Computed values

## Ir(CH₂CHCH₂)₂(ads) → Ir(CH₂CHCH₂)(ads) + CH₂CHCH₂(ads) on Ir(211)
harmonic transition-state theory on rev-vdW-DF2 results
remark: this method missed its lab check on barriers
log10 k_fwd (s⁻¹) at 200 °C: 10.3
log10 k_fwd (s⁻¹) at 300 °C: 10.7
log10 k_fwd (s⁻¹) at 400 °C: 11.0
log10 of the reverse rate coefficient in s⁻¹ per surface site at 300 °C, for unit coverages of the reacting species: 4.5

## surface reaction Rh(CH₃C(O)CHC(CH₂)O)_ads → Rh_ads + CH₃C(O)CHC(CH₂)O_ads on Rh(111)
harmonic transition-state theory on optB88-vdW//rev-vdW-DF2 results
remark: the same calculation in rev-vdW-DF2 missed its lab check on barriers
log10 k_fwd (s⁻¹) at 200 °C: 5.3
log10 k_fwd (s⁻¹) at 300 °C: 6.6
log10 k_fwd (s⁻¹) at 400 °C: 7.6
log10 of the reverse rate coefficient in s⁻¹ per surface site at 300 °C, for unit coverages of the reacting species: 10.1

## SiHOH(ads) → OH(ads) + SiH(ads) on Ru(0001)
harmonic transition-state theory on optB88-vdW//rev-vdW-DF2 results
remark: the same calculation in rev-vdW-DF2 missed its lab check on barriers; a bond is so stretched that an adsorbate may be little more than its pieces; the barrier may be far too high, as the path may not begin at the reactant's lowest pose
log10 k_fwd (s⁻¹) at 200 °C: -2.1
log10 k_fwd (s⁻¹) at 300 °C: 0.4
log10 k_fwd (s⁻¹) at 400 °C: 2.1

## reaction Ti(CH3CH(CH3)OH)(CH3CH(CH3)O)2N* → Ti(CH3CH(CH3)O)2N* + CH3CH(CH3)OH* on N/Ti-terminated TiN(100)
harmonic transition-state theory on RPBE//rev-vdW-DF2 results
log10 k_fwd (s⁻¹) at 200 °C: 11.6
log10 k_fwd (s⁻¹) at 300 °C: 11.9
log10 k_fwd (s⁻¹) at 400 °C: 12.1
log10 of the reverse rate coefficient in s⁻¹ per surface site at 300 °C, for unit coverages of the reacting species: 10.6